At the r2SCAN+rVV10 level, benzenethiol adsorbed on amorphous SiO2 with 4.1 OH per nm² (1.45 nm² cell) (remark: one patch of a glass that a learned potential made; the slab has a lower form) shows a change in the cell's dipole moment on adsorption (positive if its positive end points outward) of -0.05 e Å, a zero-point correction to the adsorption energy of 0.04 eV and a harmonic entropy of adsorption (250 °C, 1 bar) of -178 J/(mol K).